Computed values

Calculations on Pd substituting for Fe (Pd_Fe) (next to 8 Fe) in Fe3Si in Fm-3m, cubic (4.17% Pd doping) with PBEsol yield a cell length a of 5.557 Å, a mean dopant-site bond length (CN = 8) of 2.454 Å and a relative change in mean atomic volume of 1.536 %.
Calculations on a neutral Sc vacancy (V_Sc) in ScIrCoB2 in I-4m2, tetragonal (25 atoms/cell) with AM05 yield an electronic density of states near the Fermi level (within about 0.4 eV) of 0.498 states/eV per atom.
Calculations on I substituting for Se (I_Se) in a sheet of VSe2 (7.14% I doping) with r2SCAN (remark: doubtful) yield a work function of 5.00 eV.
With PET-OMat-S (machine-learned potential), we obtain for a neutral Mg vacancy (V_Mg) (site 2 of 3) in Mg5Pt3 in P-1, triclinic (32-atom cell, Pt-rich growth conditions) an energy of formation of 0.93 eV.
With rVV10, we obtain for Al substituting for Ti (Al_Ti) in TiSnS2Se2 in P-3m1, trigonal (site fraction 1/4) a calculated occupied-unoccupied gap of 0.000 eV.
Calculations on Sc substituting for Ca (Sc_Ca) in SrCaSi4 in P-3m1, trigonal (site fraction 1/4) with WC (remark: doubtful: it includes the strain energy of another functional's geometry) yield a ΔE_sub of 0.30 eV.
With r2SCAN, we obtain for a 2D form of WMo4S10 in Cm, monoclinic (1-layer slab) (remark: doubtful) a directionally averaged hole effective mass (harmonic mean) of 2.750 m_e.
With rev-vdW-DF2, we obtain for a 2D form of Hf2SnS4Se2 in Cm, monoclinic (1-layer slab) a formation enthalpy of -1.11 eV/atom.
Calculations on Ag5CuAu2 in Pmm2 with MACE-MPA-0 (machine-learned potential) yield a formation enthalpy of 0.00 eV/atom.
With r2SCAN, we obtain for Sr4Ir2CoPt in Pm, monoclinic (remark: doubtful: it includes the strain energy of another functional's geometry) an energy relative to the composition-weighted average of Sr2IrPt and Sr2IrCo in their R3m forms of -6.497 meV per atom.
With HSE06, we obtain for Y3PdIn5 in P31m an electronic density of states near the Fermi level (within about 0.4 eV) of 0.262 states/eV per atom.
With PBEsol, we obtain for GaAl2P2Sb(100) in I-4m2, tetragonal (d_slab = 10.0 Å) an ionisation energy of 4.87 eV.